Task: estimate the r²SCAN on HSE06 geometries result for the tantalum–lutetium complex (Ta_{Hf}–Lu_{Hf}) in m-HfO2 (charge +1, spin 1/2, about C1 symmetry, nucleus: O with 2 Hf at 2.14 to 2.16 Å and 1 Lu at 2.33 Å, with the most spin).
Answer: nuclear quadrupole coupling constant of ¹⁷O -11.3 MHz and net unpaired spin inside the atomic Voronoi polyhedron 0.644 electrons